First-principles data

formula & symmetry & method & magnetic moment [Bohr magnetons per atom] \\
\hline
Cs5CaNi4F15 & P63/mmc & r2SCAN+U & 0.32 \\